lithium hexafluorotitanate (P-31m); r2SCAN+rVV10; mean electron mass 22.89 electron masses
YInF6 (R-3); r2SCAN+rVV10; mean electron mass 0.64 electron masses
CaPb(BO3)2 (R-3); r2SCAN; mean electron mass 1.00 electron masses
indium oxide chloride (Pmmn); r2SCAN+rVV10; mean electron mass 0.35 electron masses
CsYZnSe3 (Cmcm); r2SCAN; mean electron mass 0.65 electron masses
LiTl2InCl6 (Fm-3m); r2SCAN+rVV10; mean electron mass 0.56 electron masses
lithium cesium tungstate (F-43m); r2SCAN; mean electron mass 0.58 electron masses
NaCaBiCl6 (P312); r2SCAN+rVV10; mean electron mass 1.22 electron masses